Calculated properties

aqueous [Co(NH3)4(H2O)2]³⁺, octahedral, singlet by ωB97M-V/SMD//B3LYP-D4 with 12 explicit outer waters → sum of IAO charges on the outer-shell water molecules 0.55 e
[Zn(C2H8N2)(H2O)4]²⁺ in aqueous solution, octahedral, singlet, ligand bound by 2 amine N; ligand, in any protonation state: ethylenediamine by ωB97M-V/SMD//B3LYP-D4 with 12 explicit outer waters → sum of IAO charges on the outer-shell water molecules 0.43 e
aqueous [MoO2F3(OH)]²⁻, octahedral, singlet by ωB97M-V/SMD//B3LYP-D4 with 12 explicit outer waters → sum of IAO charges on the outer-shell water molecules -0.41 e
[Hf(CO3)(OH)2(H2O)3](aq), pentagonal bipyramidal, singlet, ligand bound by 2 O; ligand, in any protonation state: carbonate by ωB97M-V/SMD//B3LYP-D4 with 12 explicit outer waters → sum of IAO charges on the outer-shell water molecules 0.02 e